Calculated properties

At the DFT-HSE06 level, the point defect P_O (next to 2 Pt and 1 Ti) in tetragonal TiPtO4 (I41md, no. 109) (on 1 of 24 sublattice sites) (remark: doubtful: it includes the strain energy of another functional's geometry) shows an energy of substitution of 3.71 eV.
At the DFT-HSE06 level, the point defect I_Se (next to 3 Cd and 3 Pb) in monoclinic Pb4CdSe2Te3 (Cm, no. 8) (on 1 of 6 sublattice sites) shows an energy of substitution of 0.61 eV.
According to DFT-HSE06, the point defect Zn_Ge in tetragonal Sr2Ir2GaGe (P4mm, no. 99) (on 1 of 4 sublattice sites) has an energy of substitution of 1.04 eV.
At the MACE-MPA-0 (machine-learned potential) level, the point defect In_Ag in tetragonal AgAlTe2 (I-42d, no. 122) (on 1 of 8 sublattice sites) shows an energy of substitution of 0.94 eV.
According to DFT-r2SCAN, the point defect Cd_Pd in tetragonal SrPd2GeP (I4mm, no. 107) (on 1 of 10 sublattice sites) has an energy of substitution of 1.00 eV.
According to PET-OMat-S (machine-learned potential), the point defect Ge_Nb in scheelite LaNbO4 (on 1 of 8 sublattice sites) has an energy of substitution of 4.46 eV.
At the DFT-HSE06 level, the point defect Ge_Al (next to 3 Mg and 6 Y) in trigonal MgYAl (P31m, no. 157) (on 1 of 9 sublattice sites) (remark: doubtful: it includes the strain energy of another functional's geometry) shows an energy of substitution of -0.97 eV.
According to AM05, Ga substituting for Au in Hf5Co2Au (I4/mcm) (1 in 4) (remark: doubtful: it includes the strain energy of another functional's geometry) has an energy of substitution of 0.26 eV.
At the rVV10 level, the point defect Co_Si in tetragonal Zr2Si (I4/mcm, no. 140) (on 1 of 8 sublattice sites) (remark: doubtful: it includes the strain energy of another functional's geometry) shows an energy of substitution of 1.86 eV.
According to r2SCAN+SOC, the point defect Ge_Al in hexagonal PtZn2Al (P63/mmc, no. 194) (on 1 of 8 sublattice sites) has an energy of substitution of 0.98 eV.
According to DFT-r2SCAN, the point defect Co_Cu (site 2 of 5) in monoclinic Ag4Cu5 (Cm, no. 8) (on 1 of 20 sublattice sites) has an energy of substitution of 0.65 eV.
According to MS2, the point defect Ni_W (12-fold site) in A15 W (on 1 of 32 sublattice sites) (remark: doubtful: it includes the strain energy of another functional's geometry) has an energy of substitution of 0.43 eV.
At the DFT-r2SCAN level, the point defect Ni_Pd in hexagonal BaPd2Al9 (P6/mmm, no. 191) (on 1 of 4 sublattice sites) shows an energy of substitution of 0.02 eV.
According to GAM, the point defect Ga_Al in cubic Nb6PtAl (Pm-3, no. 200) (on 1 of 4 sublattice sites) has an energy of substitution of -0.25 eV.
At the DFT-PBEsol level, the point defect Zr_Sc in cubic YScAl4 (F-43m, no. 216) (on 1 of 8 sublattice sites) (remark: doubtful) shows an energy of substitution of -0.15 eV.
According to MACE-MPA-0 (machine-learned potential), the point defect S_O (next to 2 Ru) in hexagonal Ba3ZrRu2O9 (P63/mmc, no. 194) (on 1 of 18 sublattice sites) has an energy of substitution of 2.38 eV.